Calculated properties

Ni2SiO4 (Fd-3m, no. 227), Li(Ni), 1 out of 8 by r2SCAN meta-GGA => net spin moment of the cell 13.06 μB, largest spin moment on one atom 1.640 μB
ordered ZnIn1.5Al0.5O4 (R-3m, no. 166), V(Zn)^×, periodic cell with 28 atoms by r2SCAN meta-GGA => net spin moment of the cell 2 μB, largest spin moment on one atom 0.577 μB
In3Al3P4As2 (P3m1, no. 156), Si(P) (site 4 of 4), 1 out of 12 by GGA-PBEsol (remark: doubtful) => net spin moment of the cell 0.118 μB, largest spin moment on one atom 0.016 μB
Mg2RuCoSb2 (C2/c), neutral Mg-on-Co antisite, 24-atom cell by HSE06 hybrid DFT (remark: doubtful: the cells may be in different spin or electronic states, so their differences needn't come from the stated change) => net spin moment of the cell 3.211 μB, largest spin moment on one atom 1.637 μB
TaVO5 (tantalum vanadium oxide) (Pmc21, no. 26), Vac(O)^× (site 5 of 5), periodic cell with 28 atoms by r2SCAN meta-GGA => net spin moment of the cell 2.003 μB, largest spin moment on one atom 0.925 μB
gurimite (Ba3V2O8), Zr(Ba) (6-fold site), 16.7% Zr-doped by vdW-DF2 => net spin moment of the cell 2 μB
CaCuO2 (P4/mmm), Ni substituting for Cu, 1 in 8 by DFT-LDA => net spin moment of the cell 0.003 μB, largest spin moment on one atom 0.001 μB
Ba2CrNbO6 (Fm-3m), Zn substituting for Cr, 1 in 4 by GGA-PBEsol (remark: not the ground state) => net spin moment of the cell 8 μB, largest spin moment on one atom 2.167 μB
Ga5Al3P8 (Pmm2), neutral P vacancy (site 2 of 5), 32-atom cell by mBEEF (remark: doubtful: the moment doesn't fit the electron count, so bands are partly filled on this k-mesh) => net spin moment of the cell 0.889 μB, largest spin moment on one atom 0.125 μB
Ag4TiSe4 (silver titanium selenide) (I-42m, no. 121), vanadium-for-Ti substitution, 1 out of 4 by GGA-PBEsol => net spin moment of the cell 1 μB, largest spin moment on one atom 1.032 μB
scheelite-type BaWO4 (I41/a, no. 88), Rb(Ba), 1 out of 4 by DFT-LDA => net spin moment of the cell 0.987 μB, largest spin moment on one atom 0.087 μB
alpha-Li2O, Si(O), 1 out of 16 by HSE06 hybrid DFT => net spin moment of the cell 2 μB, largest spin moment on one atom 0.519 μB
Rb2N3I (P4/mbm, no. 127), Ge(N) (5-fold site), 1 out of 12 by r²SCAN+D3(BJ)-ATM => net spin moment of the cell 1 μB, largest spin moment on one atom 0.140 μB
Cs2LiMnH6 (P-3m1), O substituting for H, 8.33% O by r2SCAN meta-GGA => net spin moment of the cell 5 μB, largest spin moment on one atom 2.786 μB
SiO2 (Ibam), Ir substituting for Si (site 1 of 2), 8.33% Ir by DFT-LDA => net spin moment of the cell 1 μB, largest spin moment on one atom 0.610 μB
Cs2ZnS2 (cesium zinc sulfide) (Ibam, no. 72), V(Cs)^×, periodic cell with 30 atoms by r²SCAN+D3(BJ)-ATM => net spin moment of the cell 0.983 μB, largest spin moment on one atom 0.187 μB
Cu3V2O8 (copper vanadium oxide) (P21/c, no. 14), Ga(Cu) (site 1 of 2), 1 out of 6 by r2SCAN meta-GGA (remark: not the ground state) => net spin moment of the cell 4 μB, largest spin moment on one atom 0.621 μB
Ga3VO7 (gallium vanadium oxide) (R3m, no. 160), Cd(Ga), 1 out of 9 by MGGAC => net spin moment of the cell 0.979 μB, largest spin moment on one atom 0.244 μB
MgGeP2O8 (C2/m, no. 12), H(i)^×, periodic cell with 48 atoms by DFT-LDA (remark: doubtful) => net spin moment of the cell 0.018 μB, largest spin moment on one atom 0.003 μB
SeS (P212121), P substituting for S (site 2 of 2), 1 in 16 by vdW-DF-C09 => net spin moment of the cell 0.998 μB, largest spin moment on one atom 0.396 μB
half-Heusler HfIrSb (F-43m), Nb substituting for Hf, 1 in 16 by r²SCAN+D3(BJ) => net spin moment of the cell 0.926 μB, largest spin moment on one atom 0.593 μB
wollastonite-type CaGeO3, Cu(Ge) (site 2 of 3), 1 out of 6 by DFT-LDA => net spin moment of the cell 3 μB, largest spin moment on one atom 0.959 μB
Cs2LiCoC6N6 (Fm-3m), neutral N-on-C antisite, 32-atom cell by r2SCAN meta-GGA => net spin moment of the cell 1 μB, largest spin moment on one atom 0.683 μB
NaBaGaF6 (sodium barium gallium fluoride) (P312, no. 149), Cd(Na), 1 out of 6 by r2SCAN meta-GGA => net spin moment of the cell 1 μB, largest spin moment on one atom 0.280 μB